DFT results

Crystal, Space group, Case, Theory, Remark, Result
FePt8, -, "(100) film, about 8 Å thick ({110} on the underlying cubic axes), with Ag for the outermost Pt", DFT (r2SCAN), -, magnetic moment 0.5 μ_B/atom
SnGeSi4, "P3m1, No. 156", "In dopant on a Ge site (next to 1 Ge and 3 Si), 1/6 substitution", SG4, -, density of states within about 0.4 eV of the Fermi energy 0.109 states/eV per atom
SrMgPd, "Pnma, No. 62", "(100)-oriented surface, thickness t = 15.0 Å", DFT (LDA), doubtful, density of states within about 0.2 eV of the Fermi energy 0.493 states/eV per atom
V3B2, "P4/mbm, No. 127", "As dopant on a vanadium site (12-fold site), 1/18 substitution", hybrid DFT (HSE06), -, ΔE_sub 1.8 eV
Al6Ge5, R-3c, "Pb substituting for Ge (6-fold site), 1 in 20", DFT-PBEsol, -, ΔE_sub 0.9 eV
GaAlB2P4, "Cm, No. 8", "(010)-oriented surface, thickness t = 7.0 Å", DFT-PBEsol, -, specific surface energy 1.0 J/m^2
Hg2Zn3Se3Te2, "R3m, No. 160", -, DFT-PBEsol, -, average volume per atom 27 Å^3/atom
ordered AlP0.5As0.5, "C2/m, No. 12", "neutral As-site vacancy, 32 atoms per supercell, pure elements as reference", hybrid DFT (HSE06), doubtful: it includes the strain energy of another functional's geometry, E_form 1.5 eV
BaCu3O4, "Cmmm, No. 65", "Au dopant on a Cu site (site 2 of 2), 1/12 substitution", DFT-PBEsol, doubtful, density of states within about 0.4 eV of the Fermi energy 0.303 states/eV per atom; total magnetization of the cell 1.981 μ_B
silver antimony telluride (AgSbTe2), "P-3m1, No. 164", "neutral Te-site vacancy (next to 6 Sb), calculated in a cell of 36 atoms", hybrid DFT (HSE06), "doubtful: the cells may differ in a second way, such as a distortion that only some of them made, so their differences needn't come from the stated change", density of states within about 0.4 eV of the Fermi energy 0.303 states/eV per atom
Sr4RuGaO8, Cmmm, -, DFT-PBEsol, not the ground state, VRH shear modulus G 68.65 GPa; Hill Young's modulus E_H 174.8 GPa; largest local magnetic moment (spin contribution) 1.577 μ_B; Hill-averaged Poisson ratio 0.273
CaY3, P-6m2, "Zr substituting for Y (next to 12 Y), 1 in 27", HISS, -, density of states within about 0.4 eV of the Fermi energy 1.216 states/eV per atom